Q: What does DD-PBE0 on HSE06 geometries give for F on the O site complexed with Y on the Zr site in monoclinic zirconia (charge -1, spin 1/2, on the O site with 3 Zr at a mean 2.09 Å, about C1 symmetry, nucleus: Zr with 7 O at 2.08 to 2.26 Å, 3.24 Å from the atom with the most spin)?
A: The spin-up minus spin-down electron count in the atom's Voronoi cell is 0.166 electrons.

Task: estimate the DD-PBE0 on HSE06 geometries result for Mg on Si's site next to interstitial C in 4H-SiC [P63mc] (4H polytype, charge -1, spin 1/2, on the quasi-cubic site of Si, about Cs symmetry, nucleus: Si with 4 C at 1.82 to 1.91 Å, 3.28 Å from the atom with the most spin, mean of 2 alike).
Answer: spin-up minus spin-down electron count in the atom's Voronoi cell 0.006 electrons